{"compound": "tetragonal Th₂TlH₄", "space_group": "I4/mcm, tetragonal", "method": "r2SCAN", "ε_2 at 3 eV excluding the intraband (Drude) term": 8.5, "ε_2 at 5 eV excluding the intraband (Drude) term": 11}
{"compound": "Cu2MnSbO4", "space_group": "P-3m1", "method": "r2SCAN+U", "Re ε_r at 633 nm wavelength": 5.9, "ε_2 at 633 nm": 4.2}
{"compound": "trigonal MnCr₂O₈", "space_group": "P3̄, trigonal", "method": "r2SCAN+U+rVV10 shifted to the HSE06 gap", "static index of refraction (electronic only)": 2.39, "electronic part of the relative permittivity (ε_el)": 5.69, "index of refraction n for 589 nm light": 2.58, "long-wavelength birefringence": 0.038, "Δn at 589 nm": 0.000, "Abbe's number": 8.3}
{"compound": "cubic Ag₂PdSn", "space_group": "F4̄3m, cubic", "method": "r2SCAN", "remark": "metallic, and in good metals electrons carry most of the heat", "bulk modulus divided by modulus of rigidity": 6.25, "speed of longitudinal sound waves [km s⁻¹]": 3.66, "shear wave velocity [km s⁻¹]": 1.33, "mean sound speed [km s⁻¹]": 1.51, "T_Debye [K]": 172, "κ_ph,min [W/(m·K)]": 0.52}